Computed values

[r²SCAN+SOC] Fe3Ru (space group Pmmn): ruthenium orbital moment m_orb for S ∥ a = 0.007 μ_B
[r²SCAN+SOC] LaMnSbO (space group P4/nmm): manganese orbital moment m_orb for S ∥ c = 0.033 μ_B, manganese orbital moment m_orb for S ∥ a = 0.028 μ_B
[r²SCAN+SOC] Sc2Co2Ga (space group Immm): scandium orbital moment m_orb for S ∥ c = -0.002 μ_B, cobalt orbital moment m_orb for S ∥ c = 0.048 μ_B
[r²SCAN+SOC] Fe-Pt-Cu compound Fe2Pt9Cu (space group P4/mmm): iron orbital moment m_orb for S ∥ c = 0.068 μ_B, iron orbital moment m_orb for S ∥ a = 0.064 μ_B, copper orbital moment m_orb for S ∥ a = 0.011 μ_B